First-principles data

| Crystal | System | Functional | Remark | ⁹¹Zr nuclear quadrupole coupling constant (NQCC) [MHz] | Spin density integrated over the atom's Voronoi cell [electrons] |
|---|---|---|---|---|---|
| baddeleyite (zirconia) | N incorporated on the O sublattice neighboring Al incorporated on the Zr sublattice, charge +1, spin 1/2, on the O site with 3 Zr at a mean 2.09 Å, about C1 symmetry, nucleus: Zr with 7 O at 2.01 to 2.36 Å, 3.28 Å from the atom with the most spin | r2SCAN on HSE06 geometries | this charge is never the stable one | 34.0 | 0.010 |